MS1 run on WAl [Fd-3m] finished: mean atomic volume = 15.0 Å3/atom
PET-OMat-S (machine-learned potential) run on CdZn4Se2Te3 [R3m] finished: bulk modulus K = 44 GPa
DFT-HSE06 run on CaInN [P4/nmm] finished: average DOS within approximately ±0.2 eV of the Fermi level = 0.100 states/eV per atom
MACE-MPA-0 (machine-learned potential) run on Ba4Si3GeO12 [P1] finished: bulk modulus K = 52 GPa
DFT-r2SCAN run on Y3LiAl3Ge2 [P-62m] finished: ρ = 4.612 g cm⁻³, ⟨dNN⟩ = 2.753 Å, length of lattice vector a = 7.005 Å, lattice parameter c = 4.236 Å, average Li-site bond length (9 nearest neighbors) = 2.749 Å
DFT-HSE06 run on LiTlCl2 [Cmcm], biaxial ε∥ = +3%, (010) plane finished: calculated band-gap energy = 4.40 eV
PBEsol+D3(BJ) run on CsLiCdSe2 [I-4m2] finished: E_f = -1.16 eV atom⁻¹
DFT-PBEsol run on ordered AlAs0.6Sb0.4 [Imm2], biaxial ε∥ = +2%, (001) plane finished: energy relative to the unstrained structure = 5.621 meV/atom, half-trace of the in-plane stress tensor (compression negative) = 1.763 GPa
DFT-PBEsol run on LaYTl2TeS3 [Pm] finished: harmonic mean of the directional hole effective masses = 0.400 m₀, isotropic shear modulus μ (Hill approximation) = 18.14 GPa, Young's modulus (Voigt–Reuss–Hill average) = 45.76 GPa, frequency of the highest optical mode at Γ in the computed cell = 249.6 cm^-1, E_mix (ref. LaYTl2S4 and LaYTl2Te4, both P2/m) = 21.68 meV/atom, VRH Poisson's ratio = 0.261
DFT-PBEsol run on RbFe2As2 [I4/mmm] finished: average DOS within approximately ±0.4 eV of the Fermi level = 0.776 states/eV per atom, near-EF spin polarization = -55.18 %, frequency of the highest optical mode at Γ in the computed cell = 321.2 cm^-1, maximum atom-resolved spin moment = 0.858 μ_B
DFT-HSE06 run on Sr2CoCu [R3m] finished: calculated band-gap energy = 0.00 eV
DFT-r2SCAN run on GeS2 [I-42d], biaxial ε∥ = +2.4%, (110) plane finished: calculated band-gap energy = 2.99 eV [expt.: unstrained GeS2 (amorphous): optical gap 3.07 eV]
PET-OMAD-S (machine-learned potential) run on BaSrAu4Ag2Zn4 [C2/m], at 6 GPa finished: mean atomic volume = 19.1 Å3/atom
DFT-PBEsol run on In2Ga4PAs5 [Pmm2], [001] axis strained uniaxially by -2.4% finished: lowest zone-center optical phonon frequency (negative if imaginary) = 48.01 cm^-1
DFT-HSE06 run on half-Heusler ScRhTe finished: calculated minimum direct band gap = 0.979 eV
evGW0@PBEsol run on HfSn2S5Se [Cm], [001] axis strained uniaxially by -1.5% finished: calculated minimum direct band gap = 1.737 eV
r2SCAN+D3(BJ) run on GeS [P21/m] finished: frequency of the highest optical mode at Γ in the computed cell = 427.5 cm^-1
SCAN run on RbTaF6 [Fm-3m] finished: calculated band-gap energy = 7.16 eV
r2SCAN-L run on ordered ZnS0.5Se0.5 [R3m], biaxial ε∥ = -1%, (0001) plane finished: energy relative to the unstrained structure = 2.217 meV/atom, half-trace of the in-plane stress tensor (compression negative) = -1.459 GPa
DFT-r2SCAN run on YTlSe2 [P63/mmc], -1% biaxial strain in the (0001) plane finished: lowest zone-center optical phonon frequency (negative if imaginary) = 33.71 cm^-1, ⟨ε∞⟩ = 7.312, zero-frequency electronic refractive index (directional average) = 2.704, birefringence (ne − no) = 0.161
DFT-PBEsol run on ordered Zn0.25Hg0.75Te0.25Se0.75 [Cm] finished: bulk modulus K = 51 GPa
GLLB-SC run on MgCd2S3 [P3m1] finished: average electron effective mass = 0.22 m₀
DFT-PBEsol run on Al, [111] axis strained uniaxially by -2.4% finished: calculated band-gap energy = 0.00 eV [expt.: unstrained Al (Fm-3m): band gap 0 eV (a metal, no gap)]
mBJ run on K2CaZrS4 [P2/m] finished: harmonic mean of the directional hole effective masses = 0.782 m₀